C₁₆H₁₀O₄S₁₀ [No. 2], at 2 GPa by rVV10 (remark: doubtful: the cell isn't fully relaxed) -> theoretical energy band gap 0.49 eV
Mo2Ag2NiAl3 [P4mm] by GGA-PBEsol -> elastic stiffness constant C13 110.3 GPa, elastic stiffness constant C33 234.8 GPa, elastic stiffness constant C44 73.24 GPa, highest spin magnetic moment among all atomic sites 0.483 μ_B, VRH Poisson's ratio 0.327, polycrystalline longitudinal elastic wave velocity v_l 5.620 km/s
Mn2Rh3As [P-3m1] by r²SCAN -> theoretical energy band gap 0.00 eV
C₅H₄Br₂OS₂ [No. 15] by SevenNet-0+D3(BJ) (machine-learned potential) -> formation energy -0.24 eV atom⁻¹
MgPbSSe [No. 160] by GGA-PBEsol -> lattice parameter along the a axis 3.984 Å, cell length c 19.99 Å, ρ 6.210 g/cm3, average distance from each atom to its closest neighbor 2.760 Å, minimum distance from Pb to its nearest neighbors 2.976 Å, maximum first-shell bond length around lead 2.997 Å
Sb₆TeSe₃ [No. 6] by GGA-PBEsol -> volume per atom 28.0 Å³/atom
Mg₂ScAl intermetallic [No. 139] by GGA-PBEsol -> density of states N(E) averaged over approximately E_F ± 0.2 eV 0.601 states/eV per atom
TiNbSb [Pnma] by GGA-PBEsol -> volume per atom 18.7 Å³/atom
tin zinc telluride (Sn₃Zn₂Te₅) [No. 166], on the lattice of Pb3Zn2Te5 by GGA-PBEsol -> density of states N(E) averaged over approximately E_F ± 0.2 eV 0.188 states/eV per atom
Hf₃IrAu₂Al₃ intermetallic [No. 189], at 4 GPa by vdW-DF-C09 -> density of states N(E) averaged over approximately E_F ± 0.2 eV 0.492 states/eV per atom
B7N3P3As [Imm2], at 12 GPa by HSE -> volume per atom 8.7 Å³/atom
Ag2Ni [P-3m1] by HSE -> density of states N(E) averaged over approximately E_F ± 0.2 eV 0.443 states/eV per atom, ⟨v_F⟩ 6.698 10⁵ m/s
SrTiP2O8 [C2/c] by TPSS (remark: doubtful: it includes the strain energy of another functional's geometry) -> formation energy -2.74 eV atom⁻¹
La₂Fe₂O₃S₂ [No. 139], +2.4% uniaxial strain along [110] by v2-sregTM -> total magnetic moment per atom 0.86 μB/atom
Li₂SiSeO₆ [No. 146], on the lattice of Li2SiTeO6 by HSE -> average distance from each atom to its closest neighbor 1.854 Å, average distance from the Se site to its 6 nearest neighbors 1.817 Å
Bi₂TeO₆ [No. 41] by GGA-PBEsol -> volume per atom 13.5 Å³/atom
TaNb2WSe8 [Pmm2] by r2SCAN+D3(BJ)-ATM -> density of states N(E) averaged over approximately E_F ± 0.4 eV 0.528 states/eV per atom
Ba₂LaAcO₄I₂ [No. 38] by r²SCAN -> median photon energy of the optical transitions 7.752 eV
CaGa intermetallic [No. 62] by GGA-PBEsol -> volume per atom 25.5 Å³/atom
In₅PAs₄ [No. 44], +0.75% biaxial strain in the (100) plane by PET-OMat-S (machine-learned potential) -> volume per atom 29.3 Å³/atom
Ca₅Au₄Al intermetallic [No. 123], on the lattice of Ca5Au4In by WC -> density of states N(E) averaged over approximately E_F ± 0.2 eV 0.708 states/eV per atom
Ge₂SnC₂ [No. 12] by PET-OMAD-S (machine-learned potential) (remark: doubtful: it relaxed to a cell whose proportions differ from the given one's by over 8%; without LO-TO splitting) -> top zone-centre optical mode 1078 cm⁻¹
TlAgSe [P4/nmm] by TPSS (remark: doubtful: the gap is so narrow that the bands may be inverted) -> CBM effective mass 0.13 m_0
SnGeSi₈ [No. 44], +2% uniaxial strain along [001] by r²SCAN -> strain energy 3.235 meV per atom, uniaxial stress σ (positive in tension) 2.445 GPa
Ra2LaOsO6 [Fm-3m], +3% biaxial strain in the (001) plane by r2SCAN+rVV10 -> highest spin magnetic moment among all atomic sites 2.155 μ_B, median photon energy of the optical transitions 7.211 eV
CdCu7O8 [P3m1], -0.5% biaxial strain in the (0001) plane by r²SCAN -> density of states N(E) averaged over approximately E_F ± 0.4 eV 1.022 states/eV per atom, strain energy 0.289 meV per atom, avg. in-plane stress (+ = tension) -0.704 GPa
Pd₃PtNi₆ intermetallic [No. 8], Cm order with 36% unlike pairs by r²SCAN -> ρ 11.41 g/cm3, average distance from each atom to its closest neighbor 2.497 Å, lattice parameter along the a axis 15.34 Å, b 5.327 Å, cell length c 6.344 Å, β (conventional cell) 103.5 °
Hf2VWNi2Si6 [Cm] by SevenNet-0 (machine-learned potential) (remark: doubtful: it relaxed to a cell whose proportions differ from the given one's by over 8%; without LO-TO splitting) -> top zone-centre optical mode 366 cm⁻¹
CoCu₄Al₅ intermetallic [No. 12] by GGA-PBEsol (remark: without LO-TO splitting) -> top zone-centre optical mode 384 cm⁻¹
lithium manganese chloride (Li₂MnCl₄) [No. 121] by MACE-MPA-0 (machine-learned potential) -> arithmetic mean of the Voigt and Reuss shear moduli 6.49 GPa, polycrystalline Young's modulus (Hill) 16.69 GPa, elastic stiffness constant C11 16.09 GPa, elastic stiffness constant C12 8.81 GPa, elastic stiffness constant C13 11.89 GPa, elastic stiffness constant C33 23.89 GPa
Pd₄Cu₃Sn₂ intermetallic [No. 12], +2% biaxial strain in the (100) plane by r²SCAN (remark: doubtful) -> strain energy 8.791 meV per atom
wurtzite HgTe [P63mc] by WC -> K_0 42 GPa [experiment: HgTe (zincblende, F-43m): bulk modulus = 42.3 GPa]